DFT results

formula; symmetry; case; method; nearest-neighbor distance averaged over all atoms [Å]; film thickness (nucleus to nucleus) [Å]; minimum atomic pair distance r_min [Å]
NbTa2ZrN4 (11-20) surface; #187; t_film = 7.5 Å; r²SCAN; 2.105; 6.176; 1.980